Calculated properties

bare Mo(110) surface, surface Mo atom (bonded to 10 Mo, and to Cl and B of the adsorbate; 0.1 Å above the adsorbate-free surface's top heavy atom; one of 3 alike) beside intact adsorbed BCl3, θ = 0.89 nm⁻²
functional: r2SCAN ΔSCF on r2SCAN+rVV10 geometries
remark: its lab check passed, but had no case like this; at best metastable, as a reacted form is lower
binding energy Eb of the molybdenum 3d5/2 level with respect to the Fermi energy after calibration to one experimental line: 227.86 eV
Mo 3d5/2 relative binding energy (substrate line set to zero): -0.03 eV
ΔBE_initial(Mo 3d5/2) vs. substrate peak: 0.12 eV
final-state (screening) contribution to the Mo 3d5/2 binding energy shift from the substrate line: -0.15 eV